Simulation summary

According to r2SCAN, Ti11SbAl4C8 (space group Aem2) (dopants far apart) has a near-Fermi-level density of states (DOS, window half-width ≈ 0.4 eV) of 0.332 states/eV per atom and a pair interaction energy E_int (negative values indicate attraction) of 0.208 eV.
According to HSE06, the Si(P) defect in FrGaP (space group Immm) (Si doping level: 10%) has a near-Fermi-level density of states (DOS, window half-width ≈ 0.4 eV) of 0.149 states/eV per atom.